First-principles data

crystal, case, method, mean density of states in a window of roughly ±0.2 eV centred on EF [states/eV per atom]
Hf3RhPd2Al3, "(10-10) film, about 12 Å thick (on the ordered crystal's own axes)", PBEsol, 0.763